{"formula": "initially bare amorphous InGaZnO4 surface modified by 7.7 added HF per nm²", "case": "recoil ejection of H2O from the surface, 1.16 nm² cell, 0 K, one simulation of a 1.765 eV kick along the outward normal to the whole H2O unit, which is anchored by 1 O-Zn bond and whose O sits 0.65 Å below the top atom", "xc": "r2SCAN molecular dynamics", "remark": "may be off, as the trajectory didn't conserve energy well; a learned potential made the glass", "height gain of the H2O after 13.3 fs [Å]": 0.55, "height gain of the H2O after 26.8 fs [Å]": 1.01, "height gain of the H2O after 44.8 fs [Å]": 1.54, "height gain of the H2O after 64.3 fs [Å]": 2.03, "height gain of the H2O after 85.3 fs [Å]": 2.52, "height gain of the H2O after 109.3 fs [Å]": 3.03}
{"formula": "rearranged form of amorphous SiO2 with OH, then modified (added HCl: 1.4 per nm²)", "case": "recoil ejection of H2O from the surface, kick along the outward normal to the group H2O as a whole, which has no covalent bonds to the surface and whose O lies 2.30 Å below the highest atom, 1.45 nm² cell at 0 K, one trajectory after a recoil of 1.096 eV", "xc": "r2SCAN molecular dynamics", "remark": "may be off, as the trajectory didn't conserve energy well; a learned potential made the glass", "height gain of the H2O after 128.91 fs [Å]": 3.51, "height gain of the H2O after 155.91 fs [Å]": 4.02}